Simulation summary

r2SCAN+rVV10 predicts that a C atom (in C6H16HfN2O; bonded to 3 H and N; one of 2 alike) of the adsorbed product of the step O-Hf(NEtMe)3* + O → O-HfO(NEtMe)2* + NEtMe (earlier: Hf(NEtMe)4 binds at O-H and loses NEtMe as HNEtMe) on OH-terminated α-cristobalite SiO2(101) bearing 4.9 single Si–OH groups per square nanometer (at a coverage of 0.61/nm²) (remark: the product may have lower forms) has a minimum C–H bond length of 1.09 Å, a longest C–H bond length of 1.10 Å, a d(C–N) of 1.45 Å and a height h above the top non-H atom of the adsorbate-free slab of 2.8 Å.